DFT results

Task: estimate the PBEsol+D3 result for Cd3H4O5 (#164).
Answer: calculated band gap 0.90 eV

Q: What does DFT-PBE give for nickel monoaluminide (NiAl) (#166) ((0001)-plane biaxial strain: +3%)?
A: The calculated band gap is 0.00 eV.
Experiment gives unstrained NiAl (CsCl structure, Pm-3m) a band gap of 0 eV (metallic, no gap).